Computed values

Formula & Space group & Functional & Remark & Result \\
\hline
Nb2TiMo2 & I4/mmm & PET-OMat-S (machine-learned potential) & - & elastic stiffness constant C$_{44}$ 29.04 GPa; isotropic Poisson ratio (VRH) 0.401; polycrystalline longitudinal sound velocity 5.225 km/s; polycrystalline transverse sound velocity 2.124 km/s; θ$_D$ from elastic constants 279.0 K \\
FrFeF6 & R-3 & HISS & - & elastic stiffness constant C$_{44}$ 2.94 GPa; largest atomic spin magnetic moment 2.671 Bohr magnetons; isotropic Poisson ratio (VRH) 0.197; polycrystalline longitudinal sound velocity 1.703 km/s; polycrystalline transverse sound velocity 1.046 km/s; θ$_D$ from elastic constants 129.1 K \\
ordered Ga$_{0.8}$Al$_{0.2}$Sb$_{0.4}$As$_{0.6}$ & R3m, no. 160 & PET-OMat-S (machine-learned potential) & - & elastic stiffness constant C$_{44}$ 29.47 GPa; isotropic Poisson ratio (VRH) 0.248; empirical-model Hv 4.792 GPa; polycrystalline longitudinal sound velocity 4.407 km/s; polycrystalline transverse sound velocity 2.551 km/s; θ$_D$ from elastic constants 283.2 K \\
CdAl4P4Se & R3m & MACE-MPA-0 (machine-learned potential) & - & elastic stiffness constant C$_{44}$ 27.77 GPa; isotropic Poisson ratio (VRH) 0.317; polycrystalline longitudinal sound velocity 6.357 km/s; polycrystalline transverse sound velocity 3.291 km/s; θ$_D$ from elastic constants 390.6 K \\
Ba2PdAuP2 & P-6m2 & rev-vdW-DF2 & - & elastic stiffness constant C$_{44}$ 32.57 GPa; isotropic Poisson ratio (VRH) 0.272; polycrystalline longitudinal sound velocity 4.033 km/s; polycrystalline transverse sound velocity 2.259 km/s; θ$_D$ from elastic constants 254.7 K \\
Al$_4$BAs$_3$P$_2$ & R3m, no. 160 & PET-OMat-S (machine-learned potential) & - & elastic stiffness constant C$_{44}$ 41.71 GPa; isotropic Poisson ratio (VRH) 0.254; empirical-model Hv 7.037 GPa; polycrystalline longitudinal sound velocity 6.573 km/s; polycrystalline transverse sound velocity 3.776 km/s; θ$_D$ from elastic constants 455.5 K \\
In3Ga2Bi5 & R3m & PET-OMAD-S (machine-learned potential) & - & elastic stiffness constant C$_{44}$ 13.18 GPa; isotropic Poisson ratio (VRH) 0.323; polycrystalline longitudinal sound velocity 2.786 km/s; polycrystalline transverse sound velocity 1.425 km/s; θ$_D$ from elastic constants 144.7 K \\
AuZnIn & F$\bar{4}$3m, no. 216 & DFT-HSE06 & - & elastic stiffness constant C$_{44}$ 17.42 GPa; isotropic Poisson ratio (VRH) 0.412; polycrystalline longitudinal sound velocity 3.163 km/s; polycrystalline transverse sound velocity 1.222 km/s; θ$_D$ from elastic constants 149.1 K \\
ordered MgS$_{0.2}$Te$_{0.8}$ & I$\bar{4}$m2, no. 119 & PET-OMAD-S (machine-learned potential) & - & elastic stiffness constant C$_{44}$ 16.76 GPa; isotropic Poisson ratio (VRH) 0.353; polycrystalline longitudinal sound velocity 3.894 km/s; polycrystalline transverse sound velocity 1.855 km/s; θ$_D$ from elastic constants 198.1 K \\
NaTlAu2Te2 & P-3m1 & DFT-PBEsol & - & elastic stiffness constant C$_{44}$ 9.87 GPa; isotropic Poisson ratio (VRH) 0.343; polycrystalline longitudinal sound velocity 2.491 km/s; polycrystalline transverse sound velocity 1.217 km/s; θ$_D$ from elastic constants 135.2 K \\
MgPb$_3$Sn$_2$Te$_6$ & P3m1, no. 156 & PET-OMAD-S (machine-learned potential) & - & elastic stiffness constant C$_{44}$ 36.45 GPa; isotropic Poisson ratio (VRH) 0.288; polycrystalline longitudinal sound velocity 3.096 km/s; polycrystalline transverse sound velocity 1.688 km/s; θ$_D$ from elastic constants 177.8 K \\
Sr$_2$CuAg & P4/mmm, no. 123 & PET-OMAD-S (machine-learned potential) & - & elastic stiffness constant C$_{44}$ 16.96 GPa; isotropic Poisson ratio (VRH) 0.275; polycrystalline longitudinal sound velocity 3.175 km/s; polycrystalline transverse sound velocity 1.770 km/s; θ$_D$ from elastic constants 196.1 K \\
Pd2GaSi & P4/mmm & PET-OMat-S (machine-learned potential) & - & elastic stiffness constant C$_{44}$ 23.91 GPa; isotropic Poisson ratio (VRH) 0.407; polycrystalline longitudinal sound velocity 4.267 km/s; polycrystalline transverse sound velocity 1.693 km/s; θ$_D$ from elastic constants 232.8 K \\
calcium magnesium silicide & P4/nmm, no. 129 & PET-OMAD-S (machine-learned potential) & - & elastic stiffness constant C$_{44}$ 37.28 GPa; isotropic Poisson ratio (VRH) 0.192; polycrystalline longitudinal sound velocity 6.627 km/s; polycrystalline transverse sound velocity 4.093 km/s; θ$_D$ from elastic constants 474.6 K \\
NaGeSb & R3m, no. 160 & DFT-PBEsol & - & elastic stiffness constant C$_{44}$ 11.41 GPa; isotropic Poisson ratio (VRH) 0.263; polycrystalline longitudinal sound velocity 3.464 km/s; polycrystalline transverse sound velocity 1.965 km/s; θ$_D$ from elastic constants 215.5 K \\
TlGeSbCl6 & P312 & PET-OMat-S (machine-learned potential) & - & elastic stiffness constant C$_{44}$ 5.26 GPa; isotropic Poisson ratio (VRH) 0.356; polycrystalline longitudinal sound velocity 2.461 km/s; polycrystalline transverse sound velocity 1.163 km/s; θ$_D$ from elastic constants 120.9 K \\
Ga7PAs6 & I-4m2 & MACE-MPA-0 (machine-learned potential) & - & elastic stiffness constant C$_{44}$ 47.42 GPa; isotropic Poisson ratio (VRH) 0.276; empirical-model Hv 5.373 GPa; polycrystalline longitudinal sound velocity 4.820 km/s; polycrystalline transverse sound velocity 2.682 km/s; θ$_D$ from elastic constants 311.7 K \\
HfNbSnC & P$\bar{3}$m1, no. 164 & SevenNet-l3i5 (machine-learned potential) & - & elastic stiffness constant C$_{44}$ 46.35 GPa; isotropic Poisson ratio (VRH) 0.342; polycrystalline longitudinal sound velocity 4.535 km/s; polycrystalline transverse sound velocity 2.222 km/s; θ$_D$ from elastic constants 289.7 K \\
TaNi2Pb & Fm-3m & DFT-PBEsol & - & elastic stiffness constant C$_{44}$ 65.27 GPa; isotropic Poisson ratio (VRH) 0.409 \\
ordered Sn$_{3.5}$Ge$_{1.5}$Pb & P3m1, no. 156 & PET-MAD-S 1.6 (machine-learned potential) & - & elastic stiffness constant C$_{44}$ 17.46 GPa; largest normal-mode wavenumber at the simulation cell's Brillouin-zone center 248.7 cm⁻¹; isotropic Poisson ratio (VRH) 0.301; polycrystalline longitudinal sound velocity 3.378 km/s; polycrystalline transverse sound velocity 1.803 km/s; θ$_D$ from elastic constants 186.5 K \\
Zr4SiSn & I422 & PET-OMat-S (machine-learned potential) & - & elastic stiffness constant C$_{44}$ 92.22 GPa; isotropic Poisson ratio (VRH) 0.221; polycrystalline longitudinal sound velocity 5.785 km/s; polycrystalline transverse sound velocity 3.462 km/s; θ$_D$ from elastic constants 411.7 K \\
TiTa$_4$NbC$_6$ & P3m1, no. 156 & PET-MAD-S 1.6 (machine-learned potential) & - & elastic stiffness constant C$_{44}$ 204.1 GPa; isotropic Poisson ratio (VRH) 0.247; polycrystalline longitudinal sound velocity 6.156 km/s; polycrystalline transverse sound velocity 3.566 km/s; θ$_D$ from elastic constants 530.2 K \\
SrRhGa & P4/nmm, no. 129 & MACE-MPA-0 (machine-learned potential) & - & elastic stiffness constant C$_{44}$ 21.93 GPa; isotropic Poisson ratio (VRH) 0.208; polycrystalline longitudinal sound velocity 3.170 km/s; polycrystalline transverse sound velocity 1.924 km/s; θ$_D$ from elastic constants 217.5 K \\
PdPt$_5$Fe$_2$ & I4/mmm, no. 139 & PET-OMat-S (machine-learned potential) & not the ground state & elastic stiffness constant C$_{44}$ 102.7 GPa; isotropic Poisson ratio (VRH) 0.321; polycrystalline longitudinal sound velocity 4.248 km/s; polycrystalline transverse sound velocity 2.180 km/s; θ$_D$ from elastic constants 295.8 K \\
La$_2$Al$_2$Se & R$\bar{3}$m, no. 166 & PET-MAD-S 1.6 (machine-learned potential) & - & elastic stiffness constant C$_{44}$ 39.42 GPa; isotropic Poisson ratio (VRH) 0.266; polycrystalline longitudinal sound velocity 4.602 km/s; polycrystalline transverse sound velocity 2.599 km/s; θ$_D$ from elastic constants 286.5 K \\
WNi$_2$Au & P4/mmm, no. 123 & MACE-MPA-0 (machine-learned potential) & - & elastic stiffness constant C$_{44}$ 83.79 GPa; isotropic Poisson ratio (VRH) 0.351; polycrystalline longitudinal sound velocity 4.414 km/s; polycrystalline transverse sound velocity 2.116 km/s; θ$_D$ from elastic constants 293.1 K \\
PtPd$_2$Au & P4/mmm, no. 123 & PET-MAD-S 1.6 (machine-learned potential) & - & elastic stiffness constant C$_{44}$ 57.68 GPa; isotropic Poisson ratio (VRH) 0.389; polycrystalline longitudinal sound velocity 3.867 km/s; polycrystalline transverse sound velocity 1.650 km/s; θ$_D$ from elastic constants 221.7 K \\
LiSr2AgO4 & P4/mmm & PET-OMat-S+D3(BJ) (machine-learned potential) & - & elastic stiffness constant C$_{44}$ 36.67 GPa; isotropic Poisson ratio (VRH) 0.282; polycrystalline longitudinal sound velocity 5.404 km/s; polycrystalline transverse sound velocity 2.978 km/s; θ$_D$ from elastic constants 411.4 K \\
Zr3Pt2PdZn3 & P-62m & PET-OMAD-S (machine-learned potential) & - & elastic stiffness constant C$_{44}$ 74.66 GPa; isotropic Poisson ratio (VRH) 0.328; polycrystalline longitudinal sound velocity 4.547 km/s; polycrystalline transverse sound velocity 2.299 km/s; θ$_D$ from elastic constants 299.0 K \\
NaMgTeI & P3m1, no. 156 & PET-OMAD-S (machine-learned potential) & - & elastic stiffness constant C$_{44}$ 6.41 GPa; isotropic Poisson ratio (VRH) 0.315; polycrystalline longitudinal sound velocity 3.016 km/s; polycrystalline transverse sound velocity 1.567 km/s; θ$_D$ from elastic constants 162.6 K \\
Ca$_3$Mg$_2$Cu$_2$As$_4$ & P$\bar{3}$m1, no. 164 & PET-OMat-S+D3(BJ) (machine-learned potential) & - & elastic stiffness constant C$_{44}$ 44.40 GPa; isotropic Poisson ratio (VRH) 0.220; polycrystalline longitudinal sound velocity 5.272 km/s; polycrystalline transverse sound velocity 3.160 km/s; θ$_D$ from elastic constants 379.9 K \\
K$_3$AuS$_2$ & R$\bar{3}$c, no. 167 & DFT-PBEsol & - & elastic stiffness constant C$_{44}$ 9.77 GPa; largest normal-mode wavenumber at the simulation cell's Brillouin-zone center 348.0 cm⁻¹; isotropic Poisson ratio (VRH) 0.306; polycrystalline longitudinal sound velocity 3.191 km/s; polycrystalline transverse sound velocity 1.687 km/s; θ$_D$ from elastic constants 179.0 K \\